{"compound": "HfZrO4", "space_group": "P21", "system": "interstitial K, an ordered alloy", "method": "DFT-r2SCAN", "remark": "this charge state isn't settled", "potassium Bader net charge at a total defect charge of -1 [e]": 0.70, "potassium Bader net charge at a total defect charge of -4 [e]": 0.67, "potassium Bader net charge at a total defect charge of -5 [e]": 0.67}